Simulation summary

Within MACE-MPA-0 (machine-learned potential), NbZr2Mo3N6 (P3m1, no. 156) is found to have a volume of 11.4 Å³ per atom.
Cs2Au2I3Cl3 (Fmm2) (-2.4% uniaxial strain along [001]) was studied in PBE, where its volume equals 39.4 Å³ per atom.
Within LDA, CsPbBr2Cl (P4/mmm) is found to have a volume of 37.0 Å³ per atom.
InAgTe2 (P-421m, no. 113) ((100) in-plane biaxial strain of +3%) was studied in PBE, where its energy relative to the unstrained cell equals 6.688 meV/atom and its mean in-plane stress, positive in tension equals 1.139 GPa.
YScAlN3 (C2/m, no. 12) was studied in MS2, where its hole mass (harmonic mean over directions) equals 0.416 m_e.
Cu7GeSi (P3m1) (on the lattice of Co7GeSi) was studied in WC, where its density of states within about 0.2 eV of the Fermi level equals 0.232 states/eV per atom.
Y2CoNi2P5 (Ibam, no. 72) was studied in PBE, where its net magnetic moment equals 0.00 μB per atom.
Within PBEsol, Pb2ZrTiO6 (Pmm2, no. 25) (remark: without LO-TO splitting) is found to have a highest zone-center phonon frequency of 714 cm⁻¹.